Computed values

Calculations on Ta2AsP in Imm2 (ordered, space group Imm2, 33% unlike pairs) with DFT-LDA (remark: doubtful: it includes the strain energy of another functional's geometry) yield an E − E(Imm2 order, 17% unlike pairs) of -1.198 meV/atom.